First-principles data

Compound; Case; Theory; Mean bond length from V to the ligand's O [Å]; Mean bond length from V to water [Å]; Number of hydrogen bonds donated to the outer waters; Number of hydrogen bonds accepted from the outer waters
aqueous-phase [V(NO₃)(H₂O)₅]2+; "capped trigonal prismatic, triplet, ligand bound by 2 O; ligand, in any protonation state: nitrate"; B3LYP-D4/C-PCM with 12 explicit outer waters; 2.180; 2.075; 10; 3